crystal & system & theory & remark & dissociation energy at 0 K [eV] \\
\hline
dissociation of gaseous CH3CHF2 into CHF2 and CH3 & parent molecule: 1,1-difluoroethane & B2GP-PLYP-D3(BJ)//ωB97X-D3(BJ) & not checked against measurements & 4.00 \\
the gas-phase dissociation TeHEt → TeH + C2H5 & - & B2GP-PLYP-D3(BJ)//ωB97X-D3(BJ) & not checked against measurements & 2.09 \\
gas-phase dissociation AlHMe2 → AlHMe + CH3 & - & ωB97M-V//ωB97X-D3(BJ) & not checked against measurements & 3.62 \\
dissociation of gaseous GeH(OH)3 into GeH(OH)2 and OH & - & CCSD(T)//ωB97X-D3(BJ) & not checked against measurements & 4.62 \\
dissociation of BFI2 into BI2 and F in the gas phase & - & PBE0-D3(BJ)//ωB97X-D3(BJ) & not checked against measurements & 6.72 \\
gas-phase ScCl homolysis to Sc and Cl & - & PBE0-D3(BJ)//ωB97X-D3(BJ) & not checked against measurements; a ground state's spin is unsure & 4.64 \\
dissociation of GeFI2 into GeFI and I in the gas phase & - & CCSD(T)//ωB97X-D3(BJ) & not checked against measurements & 0.77 \\
gas-phase dissociation GeMe2Cl → GeMe2 + Cl & - & r2SCAN-D4//ωB97X-D3(BJ) & not checked against measurements; a structure keeps a stray imaginary mode & 3.36 \\
dissociation of LaCl2Br into LaClBr and Cl in the gas phase & - & r2SCAN-D4//ωB97X-D3(BJ) & not checked against measurements & 5.28 \\
the gas-phase dissociation TaCl4(NEt2) → TaCl3(NEt2) + Cl & - & PBE0-D3(BJ)//ωB97X-D3(BJ) & not checked against measurements & 3.77 \\
gas-phase dissociation SeCl(NHMe) → SeCl + NHMe & - & CCSD(T)//ωB97X-D3(BJ) & not checked against measurements & 2.52 \\
gas-phase dissociation Co(tmeda) → Co + tmeda & tmeda: tetramethylethylenediamine & B2GP-PLYP-D3(BJ)//ωB97X-D3(BJ) & not checked against measurements; a ground state's spin is unsure; an electronic state is unsure & 0.65 \\
gas-phase dissociation SnMe3(vinyl) → SnMe2(vinyl) + CH3 & - & PBE0-D3(BJ)//ωB97X-D3(BJ) & not checked against measurements & 2.86 \\
gas-phase dissociation GeMe2(OMe) → GeMe(OMe) + CH3 & - & PBE0-D3(BJ)//ωB97X-D3(BJ) & not checked against measurements & 1.60 \\
the gas-phase dissociation WO2S → WO2 + S & - & ωB97M-V//ωB97X-D3(BJ) & not checked against measurements; spin-contaminated & 4.31 \\
dissociation of gaseous Ga(NCO)3 into Ga(NCO)2 and NCO & - & ωB97M-V//ωB97X-D3(BJ) & not checked against measurements & 4.19 \\
dissociation of gaseous Mo(C6H6)(CO) into Mo(CO) and C6H6 & - & B2GP-PLYP-D3(BJ)//ωB97X-D3(BJ) & not checked against measurements & 3.26 \\
the gas-phase dissociation Mo(EtCp)H2 → MoH2 + EtCp & - & r2SCAN-D4//ωB97X-D3(BJ) & not checked against measurements & 3.21 \\
the gas-phase dissociation NiBr2 → NiBr + Br & - & r2SCAN-D4//ωB97X-D3(BJ) & not checked against measurements & 3.71 \\
dissociation of CrO2 into CrO and O in the gas phase & - & PBE0-D3(BJ)//ωB97X-D3(BJ) & not checked against measurements; the double hybrid and the other functionals disagree & 4.93 \\
gas-phase dissociation GaMe2(NMe3) → GaMe2 + NMe3 & - & r2SCAN-D4//ωB97X-D3(BJ) & not checked against measurements & 0.78 \\
gas-phase dissociation SnH2(NHMe2) → SnH(NHMe2) + H & - & PBE0-D3(BJ)//ωB97X-D3(BJ) & not checked against measurements & 2.67 \\
the gas-phase dissociation PH2Cl → PHCl + H & - & B2GP-PLYP-D3(BJ)//ωB97X-D3(BJ) & not checked against measurements & 3.16 \\
the gas-phase dissociation BH(NEt2) → BH + NEt2 & - & B2GP-PLYP-D3(BJ)//ωB97X-D3(BJ) & not checked against measurements & 4.70 \\